When ZrBe2 [P6/mmm] (r2SCAN structure) is calculated with PBEsol (remark: the lattice has imaginary phonons at 295 K in one or more functionals), the mean Fermi velocity is 4.34 ×10⁵ m/s.
When Ag1 Cl3 Cs1 [I4/mmm] (r2SCAN structure) is calculated with r²SCAN (remark: without dispersion, so weakly bound layers or chains may lie too far apart), the mean Fermi velocity is 4.99 ×10⁵ m/s.
We ran r2SCAN+SOC on Pb1 S2 Ta1 [P6$_3$/mmc] (r2SCAN structure) and found that its mean Fermi velocity is 7.98 ×10⁵ m/s.
We ran PBEsol on Al2 Ge2 Sr1 [P$\bar{3}$m1] (r2SCAN structure) (remark: it has a gap, or nearly one, in some functional, so may be no metal) and found that its mean Fermi velocity is 5.04 ×10⁵ m/s.
We ran LAK on orthorhombic Pt$_3$Si (r2SCAN structure, axes c < a < b) and found that its mean Fermi velocity is 4.86 ×10⁵ m/s.
We ran PBEsol on B19 MoIr [Pmma] (r2SCAN structure, axes b < a < c) and found that its mean Fermi velocity is 6.53 ×10⁵ m/s.
We ran r²SCAN on MoAl4 [Cm] (r2SCAN structure, axes c < a < b) and found that its mean Fermi velocity is 3.05 ×10⁵ m/s.
When Bi1 Pd3 [Pmma] (r2SCAN structure, axes c < b < a) is calculated with LAK, the mean Fermi velocity is 5.09 ×10⁵ m/s.
When Sr2Nb5O9 [P4/mmm] (r2SCAN structure) is calculated with HSE06, the mean Fermi velocity is 6.87 ×10⁵ m/s.
We ran LAK on Ge1 Ir1 La1 [I4$_1$md] (r2SCAN structure) and found that its mean Fermi velocity is 4.01 ×10⁵ m/s.
We ran HSE06 on PdBe12 [I4/mmm] (r2SCAN structure) and found that its mean Fermi velocity is 7.53 ×10⁵ m/s.
When KRh2As2 [I4/mmm] (r2SCAN structure) is calculated with LAK, the mean Fermi velocity is 5.91 ×10⁵ m/s.
When C2 Ni1 Y1 [Amm2] (r2SCAN structure, axes a < b < c) is calculated with r2SCAN+SOC (remark: the lattice has imaginary phonons at 295 K in one or more functionals), the mean Fermi velocity is 4.43 ×10⁵ m/s.
We ran r2SCAN+SOC on Pd1 Sb1 Te1 [P2$_1$3] (r2SCAN structure) and found that its mean Fermi velocity is 5.46 ×10⁵ m/s.
When CaZn2Ge2 [I4/mmm] (r2SCAN structure) is calculated with r²SCAN, the mean Fermi velocity is 7.90 ×10⁵ m/s.
We ran r2SCAN+SOC on Ag2 Y1 [I4/mmm] (r2SCAN structure) and found that its mean Fermi velocity is 7.04 ×10⁵ m/s.
When β1-Cu3Al [Fm-3m] (r2SCAN structure) is calculated with HSE06 (remark: the lattice has imaginary phonons at 295 K in one or more functionals), the mean Fermi velocity is 15.1 ×10⁵ m/s.
We ran r2SCAN+SOC on Au6 Ga3 Sr2 [R$\bar{3}$c] (r2SCAN structure) and found that its mean Fermi velocity is 5.78 ×10⁵ m/s.
We ran HSE06 on YMgIn [P-62m] (r2SCAN structure) and found that its mean Fermi velocity is 5.68 ×10⁵ m/s.
When Ga1 Pt1 Zr1 [P$\bar{6}$2c] (r2SCAN structure) is calculated with PBEsol, the mean Fermi velocity is 2.54 ×10⁵ m/s.
We ran LAK on B6 Nb5 [Cmmm] (r2SCAN structure, axes a < c < b) and found that its mean Fermi velocity is 6.59 ×10⁵ m/s.
When Li2 Si1 [R$\bar{3}$m] (r2SCAN structure) is calculated with HSE06, the mean Fermi velocity is 9.03 ×10⁵ m/s.
We ran LAK on Ti$_2$PbC MAX phase (r2SCAN structure) and found that its mean Fermi velocity is 5.32 ×10⁵ m/s.
When Rh1 Si3 Y2 [P6$_3$/mmc] (r2SCAN structure) is calculated with PBEsol, the mean Fermi velocity is 4.80 ×10⁵ m/s.
We ran LAK on Au7 Cs4 Sn2 [R$\bar{3}$m] (r2SCAN structure) and found that its mean Fermi velocity is 5.44 ×10⁵ m/s.
We ran r²SCAN on Ga1 Mg1 Y1 [P$\bar{6}$2m] (r2SCAN structure) and found that its mean Fermi velocity is 4.52 ×10⁵ m/s.
We ran r²SCAN on C14 MoBe$_2$ [P6$_3$/mmc] (r2SCAN structure) and found that its mean Fermi velocity is 4.55 ×10⁵ m/s.
When LiMg2Tl [Fm-3m] (r2SCAN structure) is calculated with PBEsol (remark: the lattice has imaginary phonons at 295 K in one or more functionals), the mean Fermi velocity is 8.16 ×10⁵ m/s.
When Lu3 Os1 [Pnma] (r2SCAN structure, axes c < a < b) is calculated with LAK, the mean Fermi velocity is 2.93 ×10⁵ m/s.
We ran LAK on Ba1 Mo3 Se3 [P6$_3$/m] (r2SCAN structure) and found that its mean Fermi velocity is 6.14 ×10⁵ m/s.
We ran r²SCAN on CaRh6As4 [P-6m2] (r2SCAN structure) and found that its mean Fermi velocity is 3.52 ×10⁵ m/s.
When Ca2 Ge1 Pd2 [Fdd2] (r2SCAN structure, axes c < a < b) is calculated with PBEsol, the mean Fermi velocity is 3.92 ×10⁵ m/s.